Computed values

We ran r2SCAN + harmonic transition-state theory on diffusion of interstitial N in Mo [Im-3m, #229] (exposed to N2 at 1 bar, extrapolated from infinite dilution, ignoring compound formation) (remark: this method missed its lab check on diffusivities) and found that its log10 of the permeability in atoms/(m s) (100 °C) is -1.0, its log10 of the permeability in atoms/(m s) (400 °C) is 7.5 and its log10 of the permeability in atoms/(m s) (800 °C) is 11.5.

We ran RPBE + Boltzmann transport with electron-phonon scattering on half-Heusler ZrNiBi (remark: the same calculation in r2SCAN missed its lab check) and found that its phonon-limited resistivity at 295 K is 63.7 μΩ cm and its electron mean free path at 295 K, as ρλ over the phonon-limited resistivity is 2.19 nm.

We ran B3LYP-D4/C-PCM on the reaction of H2PO4⁻ with the SiGe oxide model cluster Ge(OH)3-OSiH3 in water that breaks the Ge–O bond (plus 3 explicit H2O, etchant conc. 1 M, proceeding associatively) (remark: this method missed its lab check) and found that its Gibbs energy rise at 25 °C (between the two points that set ωB97M-V's barrier) is 28.1 kJ/mol.

We ran r2SCAN+rVV10 on the reaction Mo(CO)6 → Mo(CO)5* + CO at a full inhibitor layer of butanoic acid (bound by nPrCOOH + NH2* → C4H7O2* + NH3; 4.3 per nm²), less one molecule per cell, on NH2/NH-terminated amorphous Si3N4 (4.3 NH2/nm², 4.3 NH/nm²) (supercell area of 1.16 nm²) (remark: an unconfirmed saddle; one patch of a glass that a learned potential made; the slab has a lower form) and found that its Bader charge of the reacting N atom at the transition state is -1.91 e, its Bader charge of the reacting Mo atom at the transition state is 1.44 e and its Bader charge of the reacting C atom at the transition state is 1.13 e.

We ran r2SCAN+rVV10 on the reaction Si-O + H2O → Si-OH + H-O of one molecule with one Si-O bond in amorphous Si4O5N2 (at one 1.62 Å bond picked as typical, with the attacked Si bonded to 3 O and 1 N, and the leaving O to 2 Si at an angle of 124° to the bond, at the transition state) (remark: a learned potential made the glass; the attacked bond doesn't fully break; a higher saddle may lie on the way) and found that its distance from the attacked Si to the leaving O is 1.80 Å, its distance from the attacked Si to the molecule's O is 1.76 Å, its distance from the molecule's O to the transferred H is 1.56 Å and its distance from the leaving O to the transferred H is 1.02 Å.

We ran RPBE//rev-vdW-DF2 on the decomposition of chemisorbed or physisorbed CH3C(CH2)NCCH to surface-bound CH3C(CH)NCCH and H on Co/Si-terminated CoSi(100) (remark: not checked against measurements) and found that its reaction energy (each species adsorbed separately) is 0.11 eV.

When a Ga atom (neighbours O at 1.81, 1.86, 1.87 and 1.89 Å; nearest metal Ga at 2.98 Å) in amorphous In-Ga-Zn oxide (In:Ga:Zn = 2:1:1) (defect-free, quenched sample 4) is calculated with LAK ΔSCF on r2SCAN geometries (remark: not checked against measurements; a learned potential made the glass), the core-level Ga 2p binding-energy shift (relative to its element's mean in the defect-free film) is -0.09 eV.

When an Ni(110) substrate with a pseudomorphic Co coating (2 ML) is calculated with r2SCAN+rVV10 (remark: the program warned about an electronic state), the work function is 4.42 eV, the shortest distance from the first layer to substrate Ni is 2.47 Å, the Bader charge per atom of the first layer is 0.03 e, the magnitude of the top layer's Hirshfeld spin moment per atom is 2.01 μB and the top layer's d-band centre relative to the Fermi level is -1.85 eV.

When a surface Ti atom (bonded to 5 N, and to C of the adsorbate; level with the adsorbate-free surface's top heavy atom) beside intact adsorbed acetylacetone (enol) on TiN(100) (clean surface) (0.86 nm⁻² coverage) is calculated with r2SCAN on r2SCAN+rVV10 geometries, the Bader charge of Ti (ground state) is 1.88 e and the Bader charge of Ti (with the core hole, counting its charge) is 1.50 e.

We ran rev-vdW-DF2 on one In dopant at a first-layer Ta lattice site of the Ta(110) slab (remark: this method missed its lab check on pure metals) and found that its substitution energy (In taken from gaseous InH3 minus 3/2 H2, Ta returned to solid Ta) is -2.97 eV and its segregation energy (from the like site 4.6 Å deep, negative if this site is favored) is -1.11 eV.

When Ge on Ga's site in zinc-blende GaSb [F-43m] (charge +1, no free-carrier scattering, 1e20 defects/cm³, 300 K, relaxation-time approximation) is calculated with HSE06 (partly with r2SCAN force constants) + T-matrix and Boltzmann transport (remark: the same calculation in r2SCAN missed its lab check on dopants that give free carriers; the defect's scattering is probably a little low; the change in the bonds probably reaches beyond the atoms calculated), the phonon frequency (below which 50% of the heat is carried) is 1.2 THz and the phonon mean free path (below which 50% of the heat is carried) is 660 nm.

We ran RPBE on Ag [Fm-3m, #225] (under (111)[11-2] shear, all other stress components relaxed) (remark: so low a stress is rough, and there may be a later peak) and found that its true shear stress (at 1.4% shear strain) is 0.20 GPa, its true shear stress (at 3.5% shear strain) is 0.47 GPa, its true shear stress (at 7% shear strain) is 0.80 GPa, its true shear stress (at 10.5% shear strain) is 0.98 GPa, its true shear stress (at 12.2% shear strain) is 1.01 GPa and its true shear stress (at 14% shear strain) is 1.03 GPa.

When interstitial B in In3AlAs4 [P-43m] (an ordered alloy, in the growth that favours it most, with chemical potentials relative to the elements of -0.12 eV for B) is calculated with r2SCAN+rVV10 with HSE06 band edges + a hydrogenic model with r2SCAN's band mass (remark: a lower state may be missing; not checked against measurements), the formation energy with Fermi level at valence band top (charge 0) is 3.88 eV.

We ran r2SCAN ΔSCF on r2SCAN+rVV10 geometries on a Cl atom (no bond to the surface; accepting 2 H bonds from N) of reacted Cl2 (split into Cl (on Si) and Cl (with no bond to the surface)) on NH2/H-terminated Si(100)-(2×1) (one of each per dimer, all NH2 on the same side of the dimer row) (0.85 nm⁻² coverage) (remark: other products may be lower) and found that its core-level Cl 2p3/2 binding energy (from the vacuum level of the adsorbate-free surface, calibrated to one measured line) is 200.93 eV.

When interstitial Ag in α-quartz SiO2 [P3221] (net spin 0 μB at charge +1 and 1 μB at charge 0) is calculated with r2SCAN meta-GGA (remark: one charge is never the lowest (negative U); this method missed its lab check), the transition level above valence band (+1/0) is 5.18 eV and the transition level below conduction band (+1/0) is 1.43 eV.

We ran harmonic transition-state theory on optB88-vdW//rev-vdW-DF2 on N2H4* → NH2NH* + H* on Ru(0001) precovered with 9.8 NH/nm² (A = 1.02 nm²) (remark: the same calculation in rev-vdW-DF2 missed its lab check on clean surfaces' barriers; the layer rearranges into a higher form than its reference, and a lower one may exist) and found that its log10 of the forward rate constant in s⁻¹ (200 °C) is 3.4, its log10 of the forward rate constant in s⁻¹ (300 °C) is 5.1, its log10 of the forward rate constant in s⁻¹ (400 °C) is 6.4, its log10 of the backward rate constant in s⁻¹ (300 °C, per site at unit coverages) is 9.2 and its log10 of the reaction probability per collision from the gas (300 °C, if the layer doesn't block it) is -5.6.

When the reaction HfCp(NMe2)3 → C11H22HfN3* + H* (by C-H scission; HfCp(NMe2)3 = (cyclopentadienyl)tris(dimethylamido)hafnium) on clean W(110) (surface cell area 1.13 nm², p = 10 Pa) is calculated with transition-state theory on optB88-vdW//r2SCAN+rVV10 (remark: r2SCAN+rVV10 missed its lab check on sticking probabilities; assumes that the H is carried off; crowded by its periodic images; the adsorbed molecule has a nearly broken bond), the log10 of the net rate per site in s⁻¹, ignoring competing reactions (150 °C) is 3.0, the log10 of the net rate per site in s⁻¹, ignoring competing reactions (250 °C) is 3.9, the log10 of the net rate per site in s⁻¹, ignoring competing reactions (350 °C) is 4.0 and the log10 of the net rate per site in s⁻¹, ignoring competing reactions (450 °C) is 4.0.

When a substitutional Ru impurity at the Mo site in MoP [P-6m2, #187] (element-rich limits at μi = μi(pure element) or where a vacancy formation energy reaches zero, other compounds neglected) is calculated with r2SCAN meta-GGA (remark: not checked against measurements), the solution energy (Mo-rich, Ru from bulk Ru) is 0.84 eV and the solution energy (P-rich, Ru from bulk Ru) is -0.57 eV.

When the reaction Si-C + HF → Si-F + H-C of one molecule with one Si-C bond in organosilicate glass (SiCOH) with 25% of the bridging O atoms replaced by CH2 (Si32C16O48H32 supercell) (one site picked for a low-lying TS, d(Si–C) = 1.86 Å, attacked Si bound to 2 O + 2 C, leaving C to 2 H + 2 Si, ∠Si–C–X = 105°, 106°, 126°) is calculated with r2SCAN on r2SCAN+rVV10 geometries (remark: the same calculation in r2SCAN+rVV10 missed its lab check on reaction energies; the glass is a bond-switching model), the reaction energy (from the free gas and the empty glass, negative if favourable) is -1.35 eV.

We ran r2SCAN meta-GGA on interstitial F in InGaZnO4 [P2/m, #10] (cation-ordered structure, total magnetic moment 3 μB for q = +2 and 2 μB for q = +1, metastable configuration at q = +1) (remark: the same atoms are lower as another defect; one charge would lose its carrier to a band; depends on the cell's size; from an extrapolated curve; such barriers missed their lab check, and real ones can be far lower) and found that its classical capture barrier from the configuration-coordinate curves (hole capture at charge +1) is 0.36 eV.

When CuCl adsorbed on Al-terminated θ-CuAl2(001) precovered with 5.5 Cl per nm² (1.46 nm² cell) is calculated with optB88-vdW//rev-vdW-DF2 (remark: the same calculation in rev-vdW-DF2 missed its lab check on clean surfaces; the layer rearranges into a higher form than its reference, and a lower one may exist), the adsorption energy (negative if bound) is -2.71 eV.

We ran HSE06 on r2SCAN+rVV10 geometries on a free-standing (001) slab of polar orthorhombic (Pca21) HfO2 with 6 cation layers (polarization along c, 1 F⁻ adsorbed on the positive surface and 1 O replaced by F on the negative surface per 26 Å² cell) (remark: not checked against measurements) and found that its surface energy (mean of both faces, relative to the crystal and free HF and H2O at 0 K) is 1.07 J/m2, its energy relative to the bulk monoclinic (P21/c) phase and free HF and H2O at 0 K is 365.5 meV per cation, its energy of the crystal that it was cut from relative to the bulk monoclinic (P21/c) phase is 72.4 meV per cation and its vacuum level at the polarization's positive face minus that at its negative face is -0.93 eV.

When the gas-phase reaction SiMe3(NEtMe) → SiMe3 + NEtMe is calculated with a collision-limit estimate on CCSD(T)//PBE0-D3(BJ) (remark: not checked against measurements), the log10 of an upper bound on the high-pressure rate constant in s⁻¹ (200 °C) is -24.1, the log10 of an upper bound on the high-pressure rate constant in s⁻¹ (300 °C) is -16.4 and the log10 of an upper bound on the high-pressure rate constant in s⁻¹ (400 °C) is -11.1.

We ran optB88-vdW on SiH(NMe2)3 adsorbed on bare C54-TiSi2(001) (molecularly adsorbed at 0.64 per nm²) (remark: the thin slab distorts; the surface is metastable, as it has a lower form) and found that its shortest bond from adsorbate H to surface Ti is 2.03 Å.

We ran HSE06-D3(BJ)//r2SCAN+rVV10 on the etch step (*Ge)2GeCl2 → the surface without it + GeCl2(g) (GeCl2 leaving; once the site has reacted with 1 HCl) on Ge(111) with one Cl on each top Ge atom (cell area 1.25 nm²) (remark: not checked against measurements; includes the strain of a crowded layer) and found that its reaction energy (to the adsorbed products, before desorption) is 0.91 eV.

We ran LAK on r2SCAN geometries on an O atom (bonded to 2 In and 2 Zn; 3.96 Å from the defect) at interstitial H (charge +1; as a hydroxyl; nearest metals Zn at 2.2 Å, Zn at 2.4 Å, Zn at 2.5 Å, Ga at 2.5 Å and In at 2.7 Å) in a-In–Ga–Zn–O with cation ratio In:Ga:Zn = 1:1:2 (remark: such values missed their lab check; a learned potential made the glass) and found that its quadrupole coupling C_Q of ¹⁷O is -2.64 MHz.

We ran harmonic transition-state theory on RPBE//rev-vdW-DF2 on the decomposition AlClI2* → AlI2* + Cl* over Al-terminated γ-TiAl(110) and found that its log10 of the forward rate constant in s⁻¹ (200 °C) is 11.1, its log10 of the forward rate constant in s⁻¹ (300 °C) is 11.4, its log10 of the forward rate constant in s⁻¹ (400 °C) is 11.6, its log10 of the backward rate constant in s⁻¹ (300 °C, per site at unit coverages) is 11.3 and its log10 of the reaction probability per collision from the gas (300 °C) is 0.0.

When an antiparallel bilayer of SnS2 on HfS2 in AbC CbA stacking (stacking sequence read from the bottom up, capital letters denote anions, lattice-matched by strain) is calculated with HSE06-D3(BJ) on r2SCAN+rVV10 geometries (remark: not checked against measurements; sensitive to the layer spacing, which this method didn't relax), the energy relative to AbC AcB stacking is 108.15 meV per unit cell.

When a freestanding (100)-oriented film of θ-phase Al2O3 (C2/m, 6 cation layers thick) (indices based on a 11.8 × 2.9 × 5.6 Å unit cell, 2×1 supercell, coverage of 2 HF per 33 Å² on each side) is calculated with r2SCAN+rVV10 (remark: the same calculation in HSE06 missed its lab check; sensitive to the arrangement of H; the k-mesh can miss a band edge), the ionisation energy (from the bulk band edge, mean of both faces) is 7.09 eV.

We ran r2SCAN+rVV10 on a bilayer of H-WSTe (Te-W-S from the bottom) on WSe2 sliding from AbA BcB to AbA CaC stacking (stacking sequence read from the bottom up, capital letters denote anions, lattice-matched by strain) (remark: not checked against measurements) and found that its lattice constant is 3.326 Å, its biaxial strain of the WSe2 layer is 0.68 %, its biaxial strain of the H-WSTe (Te-W-S from the bottom) layer is -0.72 %, its magnitude of the electrostatic potential step across a lone H-WSTe layer on this lattice is 1.475 V, its change in the electrostatic potential step (vacuum above minus below) is 66.7 mV and its switchable 2D polarization (half the magnitude of the change in the vertical dipole per area) is 0.295 pC/m.

When gaseous ZnCl2(py) (name: dichloro(pyridine)zinc) is calculated with ωB97M-V//ωB97X-D3(BJ), the change in the cation's energy on relaxing from the neutral's geometry is -0.88 eV and the change in the anion's energy on relaxing from the neutral's geometry is -0.39 eV.

When the reaction IrCl(CO)* → IrCl* + CO* on Ir(111) is calculated with rev-vdW-DF2 (remark: this method puts whole depositions too far uphill), the reaction energy (each species adsorbed separately) is -0.28 eV.